* NbRuCo2 [Pmm2], +1% uniaxial strain along [100], other dimensions held: PBEsol calculated E_g 0.00 eV